Within r2SCAN meta-GGA, a neutral silicon-on-carbon antisite defect in Ge5Si2C (space group Cm) (32-atom supercell) is found to have a DOS near EF (about ±0.4 eV) of 0.033 states/eV per atom.

A neutral nitrogen interstitial defect in Hf2Te3 (space group R-3) (30-atom supercell) was studied in r2SCAN meta-GGA, where its DOS near EF (about ±0.4 eV) equals 0.405 states/eV per atom.

Within DFT-LDA, the (100) surface of SnAg2BeS4 (space group I-4) (thickness t = 14.1 Å) (remark: doubtful: it includes the strain energy of another functional's geometry) is found to have a surface energy σ of 0.91 J/m^2.

The (110) surface of SnRuSc2 (space group P4/mmm) (thickness t = 6.8 Å) was studied in SCAN+rVV10 (remark: doubtful: it includes the strain energy of another functional's geometry), where its surface energy σ equals 1.66 J/m^2.

Within HSE06 hybrid DFT, a neutral O interstitial in Nb4Cr4CN3 (space group Amm2) (24-atom cell) is found to have a DOS near EF (about ±0.4 eV) of 0.241 states/eV per atom.

Within r2SCAN meta-GGA, Rh substituting for Al in Ti2AlN (space group P63/mmc) (12.5% Rh) is found to have a lattice parameter along the a axis of 2.972 Å, a unit cell dimension c of 13.60 Å, an avg. dopant–NN distance (12 neighbors) of 2.890 Å and a volume change per atom of -0.454 %.

Within HISS, the (10-10) surface of AlV3Nb2 (space group P6_3/mmc) (thickness t = 12.7 Å) is found to have a DOS near EF (about ±0.2 eV) of 0.704 states/eV per atom.

Zn5CdSe4S2 (space group P31m) was studied in SevenNet-l3i5 (machine-learned potential), where its formation energy per atom equals -0.71 eV per atom.